First-principles data

crystal  symmetry  system  theory  remark  substitutional energy [eV]
NNbTa  P4/nmm, tetragonal  S on the N site, 1 of 8 replaced  GGA-PBE  doubtful: it includes the strain energy of another functional's geometry  2.16
hafnium trialuminide  C2/m, monoclinic  Ga on the Al site (site 1 of 3), 1 of 24 replaced  DFT-LDA  doubtful: it includes the strain energy of another functional's geometry  -0.11
2H-gold  -  substitutional Ni impurity, 1 of 36 replaced  GGA-PBEsol  -  0.33
Mo$_{2}$Zr  I4$_{1}$/amd, tetragonal  Nb on the Zr site, -0.8% (001) epitaxial strain, dopant fraction 1/8  GGA-PBEsol  -  0.62
2H-molybdenum(IV) telluride  -  W on the Mo site, +2% (0001) epitaxial strain, dopant fraction 1/8  vdW-DF-cx  doubtful: it includes the strain energy of another functional's geometry  0.69
GaIn$_{3}$Se$_{3}$Te  P3m1, trigonal  Br on the Te site, 1 of 4 replaced  r2SCAN+D3(BJ)  -  -0.05
GeMoSi  I4mm, tetragonal  Al on the Si site, 1 of 9 replaced  r²SCAN  -  -0.06
As$_{6}$Ga$_{5}$In  P3m1, trigonal  Ge on the Ga site (site 2 of 5), 1 of 20 replaced  GGA-PBEsol  doubtful  1.01
Ga3PAsSb  P3m1  Bi substituting for Sb, 1 in 4  GGA-PBE  doubtful: it includes the strain energy of another functional's geometry  0.60
N$_{5}$Nb$_{2}$Ti$_{3}$  C2/m, monoclinic  S on the N site (site 3 of 3), 1 of 15 replaced  vdW-DF-cx  doubtful: it includes the strain energy of another functional's geometry  2.68
TaV$_{2}$ Laves phase  Fd$\bar{3}$m, cubic  Hf on the Ta site, 1 of 8 replaced  GGA-PBEsol  -  0.52
F$_{6}$LiPt  R$\bar{3}$, rhombohedral  Sb on the Pt site, 1 of 4 replaced  GGA-PBEsol  -  -5.13
AuBe5-type Ni$_{5}$Zr  -  Hf on the Zr site, 1 of 4 replaced  GGA-PBE  -  -0.09
SSeSr$_{2}$  P4/mmm, tetragonal  Sb on the Se site, 1 of 8 replaced  BLYP  doubtful: it includes the strain energy of another functional's geometry  3.80
CGe$_{3}$Si$_{4}$  P$\bar{4}$3m, cubic  In on the Si site, 1 of 16 replaced  AM05  doubtful: it includes the strain energy of another functional's geometry  0.71
GeSi$_{9}$  Cm, monoclinic  Ga on the Si site (site 6 of 9), 1 of 27 replaced  GGA-PBEsol  doubtful: it includes the strain energy of another functional's geometry  0.70